Computed values

r²SCAN gives a Co_Li center in LiNbO3-type LiTaO3 a Bader charge on Co for defect charge state q = +5 of 1.78 e, a Bader charge on Co for defect charge state q = +4 of 1.75 e, a Bader charge on Co for defect charge state q = +3 of 1.68 e, a Bader charge on Co for defect charge state q = +2 of 1.50 e, a Bader charge on Co for defect charge state q = +1 of 1.39 e and a Bader charge on Co for defect charge state q = 0 of 1.00 e.